Computed values

When a C atom (in a molecule with no bond to the surface; bonded to 2 H and 2 C; one of 2 alike) of intact adsorbed BuSH on (101) surface of α-cristobalite SiO2 with a single-silanol density of 4.9 nm⁻² (areal coverage of 0.61 per square nanometer) is calculated with PBEsol ΔSCF on r²SCAN+rVV10 geometries (remark: not checked against measurements), the core-level C 1s binding-energy shift (relative to C bonded to 2 H and 2 C in gaseous BuSH, the lower in binding energy of 2 such) is -0.47 eV.
When a C atom (bonded to H and 2 C; one of 3 alike) of intact adsorbed pyridine on OH-terminated amorphous Al2O3 (7.2 OH nm⁻²) (areal coverage of 0.90 per square nanometer) is calculated with r²SCAN ΔSCF on r²SCAN+rVV10 geometries (remark: not checked against measurements; one small patch, and a learned potential made the glass; the surface is metastable, as it has a lower form), the core-level C 1s binding-energy shift relative to C bonded to H and 2 C in gaseous pyridine, a mean over 3 such atoms is 0.22 eV, the initial-state part of the C 1s shift (relative to C bonded to H and 2 C in gaseous pyridine, a mean over 3 such atoms) is 1.07 eV and the final-state (screening) part of the C 1s shift (relative to C bonded to H and 2 C in gaseous pyridine, a mean over 3 such atoms) is -0.85 eV.